Computed values

hexagonal MgYGa [P-62m, hexagonal], (10-10) slab, 12.3 Å thick
functional: PET-OMAD-S (machine-learned potential)
surface energy: 1.3 J/m2